Simulation summary

Within r²SCAN, of the electrons alone, at long wavelengths, ZnHfF6 (space group Fm-3m) is found to have an optical index n of 1.440 and an optical anisotropy Δn of 0.000.